{"formula": "hexagonal SrGaSn", "sg": "P6_3mc", "xc": "PBE", "E_f [eV atom⁻¹]": -0.52}
{"formula": "tetragonal Li2NiOs3Si2", "sg": "P-4m2", "xc": "r2SCAN", "net magnetic moment μ [Bohr magnetons per atom]": 0.00}
{"formula": "monoclinic Cd2ZnTe3", "sg": "C2", "xc": "r²SCAN+rVV10", "average volume per atom [Å³/atom]": 32.3}
{"formula": "chalcopyrite ZnSiAs2", "case": "carriers: both", "xc": "a calculation of masses (PBEsol's bands fitted to HSE06's, with spin-orbit coupling)", "me* (HSE06, lightest direction) [m_e]": 0.28, "HSE06 electron effective mass along the heaviest direction [m_e]": 0.55, "HSE06 electron DOS mass [m_e]": 0.53, "assured m*_DOS,e (HSE06) [m_e]": 0.42, "electron complexity factor (HSE06)": 1.9, "assured electron Fermi-surface complexity factor Nv*K* at the HSE06 level": 1.3}
{"formula": "monoclinic BiInS2Cl2", "sg": "P2_1/m", "xc": "r2SCAN", "effective mass of electrons [m_e]": 0.40}
{"formula": "rhombohedral CaAgCl3", "sg": "R-3c", "case": "temperature: 300", "xc": "self-consistent phonons (a learned potential corrected by PBEsol, on DFT's structure as the potential relaxed it when warm)", "SCPH static-limit frequency of the lowest superlattice phonon at room temperature with a potential corrected to the PBEsol level [cm⁻¹]": -3, "static frequency of the softest cell-doubling phonon at room temperature (SCPH, PBEsol-corrected potential) [cm⁻¹]": -3, "static frequency of the lowest zone-center optical phonon at room temperature (SCPH, PBEsol-corrected potential) [cm⁻¹]": 4, "anharmonicity measure σ^A at room temperature (SCPH, structure relaxed with a PBEsol-corrected MLIP)": 0.48, "V(300 K) from SCPH with a PBEsol-corrected MLIP [Å³/atom]": 25.75, "lattice vibrational contribution to the free energy at room temperature within SCPH on a PBEsol-corrected potential [meV per atom]": -57.1}
{"formula": "orthorhombic CdAlSiAs3", "sg": "C222_1", "xc": "r2SCAN", "electronic dielectric constant": 10.25}
{"formula": "hexagonal MgCuIn", "sg": "P-62m", "xc": "r2SCAN", "volumetric mass density [g/cm3]": 6.20, "E_coh [eV atom⁻¹]": 2.77, "total DOS at the Fermi energy [per eV per atom]": 0.283}
{"formula": "orthorhombic Cu2SiSe3", "sg": "Imm2", "xc": "r2SCAN", "net magnetic moment μ [Bohr magnetons per atom]": 0.00}
{"formula": "orthorhombic Li2BaGe", "sg": "Pmmn", "xc": "r²SCAN+rVV10", "E_f [eV atom⁻¹]": -0.48}
{"formula": "RaBe2S3", "sg": "Cmcm", "xc": "r2SCAN", "volumetric mass density [g/cm3]": 4.48, "formation energy with respect to competing phases [meV per atom]": -20, "E_coh [eV atom⁻¹]": 4.58}
{"formula": "trigonal Nb2CSe2", "sg": "P-3m1", "xc": "r²SCAN+D4", "volumetric mass density [g/cm3]": 6.74, "total DOS at the Fermi energy [per eV per atom]": 0.20}
{"formula": "Cs2AuF", "sg": "Pmmm", "xc": "r²SCAN+rVV10", "volumetric mass density [g/cm3]": 6.04, "E_coh [eV atom⁻¹]": 3.15}
{"formula": "orthorhombic AlAsO4", "sg": "Cmmm", "xc": "r2SCAN", "R(58.4 nm) from TDDFT [%]": 24.7, "R(30.4 nm) from TDDFT [%]": 1.04, "absorption length at 58.4 nm (TDDFT) [nm]": 5.1, "absorption length at 30.4 nm (TDDFT) [nm]": 23.5}
{"formula": "trigonal Li7Ge2", "sg": "P-3m1", "xc": "PBEsol", "average volume per atom [Å³/atom]": 14.8}
{"formula": "hexagonal LuZnGe", "sg": "P6_3/mmc", "xc": "r2SCAN", "E_f [eV atom⁻¹]": -0.66}